Calculations on gaseous Cr(C14H17)2 (C14H17 has SMILES Cc1cc2c(C)c(C)c(C)c(C)c2[cH-]1) (from the solid, SG C2/c, 2 formula units in the primitive cell) with r2SCAN on an unrelaxed geometry taken from a crystal yield an energy of the S = 2 state relative to the S = 1 state of 47 kJ/mol and an energy of the S = 0 state relative to the S = 1 state of 103 kJ/mol.